Crystal	System	Theory	⟨d(Si–Ge)⟩ (defect Si, 3 neighbors, 64-site cell, 1 k-point) [angstrom]
germanium	Sn–Si defect pair (Sn_Ge–Si_Ge), trigonal C_3v center with net charge 0, cell parameters taken from experiment	DFT-PBEsol	2.391